At the r2SCAN ΔSCF on r2SCAN+rVV10 geometries level, a surface Hf atom (bonded to 6 O, and to N of the adsorbate; 1.1 Å below the adsorbate-free surface's top heavy atom) beside intact adsorbed aniline on pristine monoclinic HfO2(-111) (areal coverage of 0.76 per square nanometer) (remark: its lab check passed, but had no case like this; its calibration, in a metal, may not carry over; less sure for a transition metal in a compound) shows a core-level Hf 4f7/2 binding energy (from the vacuum level of the adsorbate-free surface, calibrated to one measured line) of 21.73 eV.